Computed values

crystal, system, method, remark, result
Si4O5N2 on Si(001), added O atom (bonded to 1 H at 0.96 Å and 1 Si at 1.63 Å with an angle of 115°; 4.0 Å into the amorphous Si4O5N2 from the interface) at a Si dangling bond (backed by two N and one O) with added OH (charge 0; 4.2 Å into the amorphous Si4O5N2 from the interface) in a stack, r²SCAN ΔSCF on HSE06 geometries, atoms' shifts narrowly missed their lab check; one small model of the interface, "O 1s core-electron binding energy shift (ΔCEBE), zeroed at the interior average of the amorphous Si4O5N2 film without the defect -0.04 eV"
reaction Mo((CH3)3CN)2(N(CH3)2)2* → Mo((CH3)3CN)2(N(CH3)2)* + N(CH3)2* on Si-terminated tetragonal MoSi2(112) precovered with 4.8 CH3 per nm², slab area 1.65 × 10⁻¹⁴ cm² per cell, harmonic transition-state theory on RPBE//rev-vdW-DF2, "the surface itself rearranges; the layer rearranges into a higher form than its reference, and a lower one may exist; may be too fast, as any rise to the separated fragments isn't counted", "log10(reaction probability per collision from the gas) at 300 °C, site blocking by the layer ignored -61.8"
"HfO2:(Sr,Nb) in the polar Pca2₁ phase, on 3.12% and 6.25% of cation sites respectively", "zero stress, single Hf29Nb2SrO64 SQS, homogeneous polarization switching via the tetragonal phase", DFT-LDA, the same calculation in r2SCAN+rVV10 missed its lab check; real films switch at far lower fields, "intrinsic coercive field from the maximum slope of the switching path, forward 15.7 MV/cm; backward intrinsic coercive field (maximum-slope estimate from the switching path) 15.5 MV/cm"
a bilayer of GaSe-type GaInS2 (S-Ga-In-S from the bottom) on SnSe2 in AbC AccA stacking, "sites lettered from the bottom, anions in capitals, strained to a common lattice", optB86b-vdW, not checked against measurements, VBM energy with the top-side vacuum level set to zero -6.235 eV; vacuum-aligned CBM (top-side vacuum reference) -5.586 eV